Simulation summary

Formula  Symmetry  System  Method  Remark  Result
bare Pt(111)  -  ordered monolayer of the sulfonic acid C12H26O3S (R-SO3H → RSO3* + ½ H2, R = dodecyl), 4.28 molecules per nm², 2 per cell  BEEF-vdW on rev-vdW-DF2 geometries  not checked against measurements  work function of the uncoated surface 5.92 eV
CHCF adsorbed on Ir(100)  -  -  RPBE//rev-vdW-DF2  the same calculation in rev-vdW-DF2 missed its lab check  adsorption energy (negative if bound) -3.64 eV; formation energy (against CH4(g), HF(g) and H2(g)) 2.40 eV
theta-Al<sub>2</sub>O<sub>3</sub>  C2/m  H-vacancy pair (H<sub>i</sub>–V<sub>Al</sub>), charge +1, spin 3/2, on the Al site with 4 O at a mean 1.77 Å, about Cs symmetry, nucleus: Al with 4 O at 1.75 to 1.80 Å, 3.38 Å from the atom with the most spin, mean of 2 alike  r2SCAN on HSE06 geometries  -  quadrupole coupling eQVzz/h of ²⁷Al -8.11 MHz; net spin on the atom (in its Voronoi cell) -0.003 electrons
vitreous GeSe<sub>2</sub>  -  one HCl molecule, lowest-energy interstitial site of one cell, centre 3.35 Å from the nearest pristine host atom, shortest contact with the host H···Se 2.35 Å  PBE0-D3(BJ) on r2SCAN+rVV10 geometries  not checked against measurements; a learned potential made the glass  solution energy (from the free gas, negative if bound) -0.39 eV
amorphous indium gallium zinc oxide with an atomic ratio of In:Ga:Zn = 1:4:1  -  O atom (neighbours Ga at 1.81 Å (which has 4 O), Ga at 1.82 Å (4 O), Zn at 2.03 Å (5 O)), non-defective cell, melt-quench realization 3, spectrum broadened by 1 eV, photon energies calibrated using the experimental ZnO peak  r2SCAN with half a core hole  such values missed their lab check; a learned potential made the glass  onset of the O K-edge absorption (where the cross-section reaches 0.25 Mb) 532.70 eV; centroid of the O K-edge absorption (over 528 to 548 eV) 539.36 eV; peak energy of the O K-edge absorption (1st of 2 peaks) 535.9 eV; peak energy of the O K-edge absorption (2nd of 2 peaks) 539.4 eV
MoN  Pnma  additional atom of silver, having replaced one N by kick-out, that N pushed off its site  DFT (r2SCAN)  -  Bader charge of Ag -0.51 e; magnetic moment of Ag 0 μB; relaxation volume 23.9 Å³; shortest Ag-Mo distance 2.43 Å; shortest Ag-N distance 2.66 Å
Y- and H-doped o-HfO<sub>2</sub> (Pca2₁), Y on 3.12% of cation sites and H on 1.56% of anion sites  -  stress-free, one Hf<sub>31</sub>YO<sub>63</sub>H SQS, monodomain, 1 = long axis, 3 = polarization direction with fluorite as the nonpolar reference  hybrid DFT (HSE06)  not checked against measurements  elastic constant C11 375 GPa; elastic constant C22 417 GPa; elastic constant C33 409 GPa; elastic constant C23 133 GPa; elastic constant C13 107 GPa; elastic constant C12 143 GPa
adlayer of CH<sub>3</sub>CH(CH<sub>2</sub>)CH<sub>3</sub> on the Al-terminated (110) facet of ZrAl<sub>3</sub> in the D0₂₃ structure  -  1.47 nm² of surface per periodic cell  rev-vdW-DF2  not checked against measurements  mean formation energy per adsorbate (0.7 per nm², against CH4(g) and H2(g)) 2.01 eV; mean formation energy per adsorbate (1.4 per nm², against CH4(g) and H2(g)) 2.01 eV; mean formation energy per adsorbate (2.0 per nm², against CH4(g) and H2(g)) 1.98 eV; mean formation energy per adsorbate (2.7 per nm², against CH4(g) and H2(g)) 1.99 eV; mean formation energy per adsorbate (3.4 per nm², against CH4(g) and H2(g)) 2.00 eV; mean formation energy per adsorbate (4.1 per nm², against CH4(g) and H2(g)) 2.01 eV
melt-quenched amorphous InGaZnO<sub>4</sub> (quench rate 3 K/ps)  -  O atom (bonded to 2 In, 1 Ga and 1 Zn; 2.96 Å from the defect) at an O vacancy with one H 2.3 Å away (charge -1; as H on metal; the missing O was bonded to 2 In and 1 Ga; the metals nearest to the vacant site are Ga at 1.4 Å, In at 1.8 Å, In at 2.2 Å, Ga at 3.3 Å and Zn at 3.5 Å)  DFT (r2SCAN)  not checked against measurements; a learned potential made the glass; metals trap two of the electrons, and in HSE06 such forms are almost never as stable as charge +1; without the cell's charged background, about 0.2 eV higher per unit of positive charge; with the core hole its sign may differ  initial-state O 1s binding-energy shift (relative to its element's mean in the defect-free film) 0.64 eV; initial-state O 1s binding-energy shift (relative to the same atom without the defect) 0.07 eV
interstitial H near the interface of HfO2 on GaN(0001)  -  4.6 Å into the amorphous HfO2 from interface 2, the N face, (000-1), of GaN against HfO2, bonded to 1 O at charge +1, bonded to 3 Hf at charge -1  TASK  one site in one model; shallow levels aren't counted  stable charge with the Fermi level at the VBM of GaN 1 e; stable charge with the Fermi level at the CBM of GaN -1 e
oxidation by aqueous H<sub>2</sub>SO<sub>5</sub> of the Si-Si bond at a (100)-like SiH(OH)-Si edge site of the H-terminated Si10 cage model of silicon  -  microsolvated with 3 more H2O, 1 mol/L etchant, pre-formed etchant complex, alternative route, oxidation in a single step  PBE0-D3(BJ)/SMD//B3LYP-D4  this method missed its lab check  Gibbs energy barrier at 25 °C (largest rise from the reactants or any minimum reached first) 95.8 kJ/mol
bare Mo(110)  -  C atom (in CH3Si; bonded to 3 H and Si) of reacted SiMeCl3 (split into CH3Si (on Mo) and 3 × Cl (on Mo)), coverage 0.89 per nm²  PBEsol ΔSCF on r2SCAN+rVV10 geometries  not checked against measurements; other products may be lower  core-level C 1s binding-energy shift (relative to C bonded to 3 H and Si in gaseous SiMeCl3, after adding the adsorbate-free surface's work function) -2.08 eV
amorphous SiO<sub>2</sub> with 4.1 OH/nm²  -  band of the bend of OH bonded to Si (the 2nd highest in wavenumber of 3 such; one mode per cell) at the reacting site before the step O-H* + SiMe3(OMe) → O-SiMe2(OMe)* + CH4, cell covering 1.5 square nanometres  r2SCAN+rVV10  not checked against measurements; one small patch, and a learned potential made the glass  infrared intensity (per cell, field normal to the surface) 9.0 km/mol
amorphous In-Ga oxide (In:Ga = 1:1)  -  O atom (neighbours Ga at 1.90 Å (which has 4 O), Ga at 1.96 Å (4 O), In at 2.13 Å (5 O)), defect-free, quenched sample 8, 1 eV broadening, energy scale calibrated to ZnO's measured peak  r2SCAN with a full core hole  not checked against measurements; a learned potential made the glass  peak cross-section of the O K-edge absorption (1st of 2 peaks) 1.03 Mb; peak cross-section of the O K-edge absorption (2nd of 2 peaks) 1.19 Mb
Fe_2/β-Si<sub>3</sub>N<sub>4</sub>(10-10) with surface NH<sub>2</sub> and NH densities of 4.5 and 4.5 nm⁻², respectively  -  without surface reaction  r2SCAN+rVV10  this method missed its lab check; may include a change of the surface itself; an atom lies within the surface; the flat form isn't level  energy of the heaped or upright form less the flat-lying form 0.04 eV
surface reaction CH<sub>3</sub>CH<sub>2</sub>I(ad) → CH<sub>3</sub>CHI(ad) + H(ad) on ethylbenzene-modified Ru(0001) (1.3 molecules nm⁻²)  -  1.59 nm² cell, PhEt: ethylbenzene  rev-vdW-DF2  not checked against measurements; an adsorbed state may be short-lived  reaction energy (each species adsorbed separately) 1.37 eV
Si(001)-(2×1):H at −3.0% in-plane strain  -  neutral N atom on Si's site, calculated in a cell of 2.22 square nanometers  HSE06-D3(BJ)//r2SCAN+rVV10  includes a rearrangement of the surface; its k-points omit Γ, so the gap may be too wide; the dopant has lost some of that site's bonds  calculated gap of the thin slab with its surface states (with N in the second atomic layer) 1.07 eV; highest occupied level of the slab (with N in the second atomic layer, relative to vacuum) -4.64 eV; lowest unoccupied level of the slab (with N in the second atomic layer, relative to vacuum) -3.57 eV
4H-SiC  -  Au in an interstitial position, 4H polytype, charge 0, spin 1/2, about C1 symmetry, nucleus: C with 4 Si at 1.79 to 1.90 Å, 1.79 Å from the atom with the most spin  DD-PBE0 on HSE06 geometries  this charge is never the stable one  isotropic ¹³C hyperfine coupling a 28.1 MHz; axial ¹³C hyperfine coupling b (A∥ = a + 2b) 4.83 MHz; net spin on the atom (in its Voronoi cell) 0.048 electrons
unsupported (011) nanosheet comprising 8 cationic layers of orthorhombic Pca21-Hf<sub>0.5</sub>Zr<sub>0.5</sub>O<sub>2</sub>  -  polar axis along c, alternating Hf and Zr planes, 3 H<sub>2</sub>O adsorbed on each surface and 1 H⁺ transferred from the positive to the negative surface per 37 Å² cell  LDA on r2SCAN+rVV10 geometries  not checked against measurements  surface energy (mean of both faces, relative to the crystal and free H2O at 0 K) -0.51 J/m2; energy relative to the bulk monoclinic (P21/c) phase and free H2O at 0 K -106.4 meV per cation
Si(100)-(2×1) fully terminated by H–Si–Si–OH dimers, all oriented the same way along the row  -  reaction O-H* + Si2Cl6 → O-Si(SiCl3)Cl2* + HCl (first ligand exchange; SiCl3 = trichlorosilyl), calculated in a cell of 1.18 square nanometers  HSE06-D3(BJ)//r2SCAN+rVV10 with a CCSD(T) cluster correction  not checked against measurements  adsorption energy before reaction (negative if bound) -0.72 eV; reaction energy (from the separated reactants to the separated products) -0.90 eV; reaction energy (from the separated reactants to the adsorbed products, before desorption) -0.97 eV; desorption energy of the gaseous product 0.08 eV
monoclinic HfO2  P21/c  Ba on Hf's site next to Ti on Hf's site, charge -1, spin 1/2, about C1 symmetry, nucleus: Hf with 7 O at 2.04 to 2.20 Å, 2.15 Å from the atom with the most spin  PBEsol on HSE06 geometries  this charge is never the stable one  net spin on the atom (in its Voronoi cell) -0.005 electrons
cubic La2O3  Ia-3  interstitial Pd  r2SCAN with HSE06 band edges  a lower state may be missing; the guest may have taken a host atom's site; less sure for a partly filled d or f shell; r2SCAN misplaces the host's 4f levels; a charge may not be stable; the host's gap may be too narrow  transition level above valence band (-2/-3) 4.69 eV; transition level below conduction band (-2/-3) 0.23 eV
polar o-HfO<sub>2</sub> with 12.5% of the cations replaced by Al and 3.12% of the O sites left vacant as compensation  -  (001)-oriented film at -2% biaxial strain, single Hf<sub>28</sub>Al<sub>4</sub>O<sub>62</sub> special quasirandom structure  r2SCAN+rVV10  a more distorted form of the stress-free polar phase is lower  mean Bader charge of O -1.40 e
an adatom of N on free-standing monolayer 1T-HfSe2  -  -  dielectric-dependent range-separated hybrid r2SCAN  a further charge may be stable  highest stable charge 1 e; lowest stable charge 0.00 e